Computed values

When OH⁻-mediated Si–N bond scission in the SiCN model cluster SiF3-NHCH3 in water (3 further explicit waters, etchant at 1 mol/L, associative path) is calculated with ωB97M-V/C-PCM//B3LYP-D4 (remark: this method missed its lab check; in ωB97M-V/SMD it lies below a neighboring minimum, so is no barrier from that side), the TS2 free energy vs. free reactants (2 H transfers, 25 °C) is 7.0 kJ mol⁻¹.
We ran r²SCAN-D4/SMD//B3LYP-D4 on aqueous-phase rupture of the Si-H bond of Si(OSiH3)(SiH3)2-H (Si native oxide cluster) by OH⁻ accompanied by N(CH3)4⁺ (3 further explicit waters, etchant at 1 mol/L, its parts already together, associative path) (remark: this method missed its lab check; no saddle was found, so a constrained structure stands in for it) and found that its free energy of the second transition state (Si–H bond breaking) relative to the isolated reactants at 25 °C is 31.4 kJ mol⁻¹.
We ran ωB97M-V/SMD//B3LYP-D4 on the aqueous cleavage of the Si-O bond of Si(OH)3-OB(OH)3⁻ (a cluster model of borosilicate glass) by HF with H3PO4 (3 further explicit waters, etchant at 1 mol/L, its parts already together, associative path) (remark: this method missed its lab check; in ωB97M-V/SMD it lies below a neighboring minimum, so is no barrier from that side) and found that its free energy of the hydrogen-transfer transition state TS2 with respect to the isolated reactants at 25 °C is 4.9 kJ mol⁻¹.
We ran ωB97M-V/SMD//B3LYP-D4 on the aqueous cleavage of the Sn-O bond of Sn(CH3)2(OH)-OSn(OH)2CH3 (a cluster model of a tin-oxo resist) by F⁻ (3 further explicit waters, etchant at 1 mol/L, a path on which the metal first binds the new group) (remark: this method missed its lab check; no saddle was found, so a constrained structure stands in for it; includes the metal's uptake of water; the metal may hold too few waters; forms with a further bridge, which can be much lower, were left out) and found that its free energy of the second transition state (Sn–O bond breaking) relative to the isolated reactants at 25 °C is 16.2 kJ mol⁻¹.
When the aqueous cleavage of the Si-N bond of Si(OH)3-N(SiH3)2 (a cluster model of silicon nitride) by water (helped by acetic acid) (3 further explicit waters, etchant at 1 mol/L, associative path) is calculated with ωB97M-V/SMD//B3LYP-D4 (remark: this method missed its lab check; in ωB97M-V/SMD it lies below a neighboring minimum, so is no barrier from that side), the Gibbs free energy of TS2 (Si–N bond cleavage with H transfer) relative to the separated reactants at 25 °C is 47.4 kJ mol⁻¹.
We ran r²SCAN-D4/SMD//B3LYP-D4 on the aqueous cleavage of the Si-H bond of SiH2(CH3)-H (a cluster model of hydrogen-rich SiC or SiCO) by HF2⁻ (3 further explicit waters, etchant at 1 mol/L, associative path) (remark: this method missed its lab check; in ωB97M-V/SMD it lies below a neighboring minimum, so is no barrier from that side) and found that its free energy of the second transition state (Si–H bond breaking and hydrogen transfer) with respect to the isolated reactants at 25 °C is 62.8 kJ mol⁻¹.
When OH⁻-induced rupture of the Ge–Ge bond in the model SiGe cluster Ge(SiH3)2(OH)-GeH3 in water (3 further explicit waters, etchant at 1 mol/L, associative path) is calculated with LC-ωPBE-D3(BJ)/SMD//B3LYP-D4 (remark: this method missed its lab check), the Gibbs free energy ΔG at 25 °C of the second transition state, in which the Ge–Ge bond breaks, referenced to infinitely separated reactants is 85.7 kJ mol⁻¹.
When the aqueous cleavage of the Si-N bond of Si(OH)3-NHSi(OH)3 (a cluster model of silicon nitride) by H3PO4 (3 further explicit waters, etchant at 1 mol/L, associative path) is calculated with ωB97M-V/SMD//B3LYP-D4 (remark: this method missed its lab check; in ωB97M-V/SMD it lies below a neighboring minimum, so is no barrier from that side), the free energy of the hydrogen-transfer transition state TS2 with respect to the isolated reactants at 25 °C is 16.5 kJ mol⁻¹.
When H3PO4-mediated Sc–N bond scission in the ScN model cluster ScCl2(H2O)-NHSc(OH)2(H2O) in water (3 further explicit waters, etchant at 1 mol/L, a path on which the metal first binds the new group) is calculated with ωB97M-V/C-PCM//B3LYP-D4 (remark: this method missed its lab check; no saddle was found, so a constrained structure stands in for it; includes the metal's uptake of water; the metal may hold too few waters; forms with a further bridge, which can be much lower, were left out), the free energy of the second transition state (Sc–N bond breaking) relative to the isolated reactants at 25 °C is -112.7 kJ mol⁻¹.
When the aqueous cleavage of the Ta-O bond of TaO(OH)2-OTaO(OH)2 (a cluster model of Ta2O5) by HF2⁻ (4 further explicit waters, etchant at 1 mol/L, a path on which the metal first binds the new group) is calculated with PBE0-D3(BJ)/SMD//B3LYP-D4 (remark: this method missed its lab check; no saddle was found, so a constrained structure stands in for it; includes the metal's uptake of water; the metal may hold too few waters; forms with a further bridge, which can be much lower, were left out), the G_rel of the second TS (H transfer and Ta–F bond formation, 25 °C, zero at the isolated reactants) is -87.0 kJ mol⁻¹.
When neutral Si–N bond hydrolysis in SiF3–N(CH3)2 (SiCN cluster model) in water (3 further explicit waters, in pure water, associative path) is calculated with ωB97M-V/C-PCM//B3LYP-D4 (remark: this method missed its lab check; in ωB97M-V/SMD it lies below a neighboring minimum, so is no barrier from that side; a structure keeps a stray imaginary mode), the free energy of the hydrogen-transfer transition state TS2 with respect to the isolated reactants at 25 °C is 35.9 kJ mol⁻¹.
We ran ωB97M-V/C-PCM//B3LYP-D4 on Ti–O bond cleavage in the titanium silicate cluster model TiF3–OSi(OH)3 by aqueous H2O2 with the reagent's O–O bond left intact (3 further explicit waters, etchant at 1 mol/L, a path on which the metal first binds the new group) (remark: this method missed its lab check; in ωB97M-V/SMD it lies below a neighboring minimum, so is no barrier from that side; includes the metal's uptake of water; the metal may hold too few waters; forms with a further bridge, which can be much lower, were left out) and found that its free energy of the hydrogen-transfer transition state TS2 with respect to the isolated reactants at 25 °C is -12.5 kJ mol⁻¹, its G(TS3, H transfer) − G(isolated reactants) at 25 °C is -22.8 kJ mol⁻¹ and its ΔG_TS4 relative to the sum of the isolated reactants (H transfer, T = 25 °C) is -28.2 kJ mol⁻¹.
We ran r²SCAN-D4/SMD//B3LYP-D4 on the aqueous reaction of HF with the hydrogen-terminated Si10 cage that cleaves the SiH2-Si bond at an edge site representing the (100) surface (3 further explicit waters, etchant at 1 mol/L, associative path) (remark: this method missed its lab check; no saddle was found, so a constrained structure stands in for it) and found that its Gibbs free energy ΔG at 25 °C of the second transition state, in which the Si–Si bond breaks, referenced to infinitely separated reactants is 97.6 kJ mol⁻¹.
We ran r²SCAN-D4/SMD//B3LYP-D4 on SiH(SiH3)2-H + HF (Si-H cleavage in water, Si cluster model) (2 further explicit waters, etchant at 1 mol/L, associative path) (remark: this method missed its lab check; in ωB97M-V/SMD it lies below a neighboring minimum, so is no barrier from that side) and found that its free energy of the second transition state (Si–H bond breaking and hydrogen transfer) with respect to the isolated reactants at 25 °C is 103.9 kJ mol⁻¹.
When the Si–Ge bond-breaking step in the wet etching of SiGe (modeled by the Si(GeH3)(OH)2-GeH3 cluster) by aqueous HF with HCl (3 further explicit waters, etchant at 1 mol/L, its parts already together, associative path) is calculated with r²SCAN-D4/SMD//B3LYP-D4 (remark: this method missed its lab check; in ωB97M-V/SMD it lies below a neighboring minimum, so is no barrier from that side), the TS2 free energy vs. free reactants (2 H transfers, 25 °C) is 51.4 kJ mol⁻¹ and the free energy of TS4 (2 hydrogen transfers) relative to the isolated reactants at 25 °C is 42.7 kJ mol⁻¹.
We ran PBE0-D3(BJ)/SMD//B3LYP-D4 on the In(OH)2(H2O)-PH2 + H2O2 reaction in water (In–P bond oxidation, cluster model of InP) (2 further explicit waters, etchant at 1 mol/L, multistep oxidation) (remark: this method missed its lab check; no saddle was found, so a constrained structure stands in for it; includes the metal's uptake of water; the metal may hold too few waters) and found that its relative free energy of TS2 at 25 °C (In-O bond formation, separated reactants taken as zero) is -316.4 kJ mol⁻¹.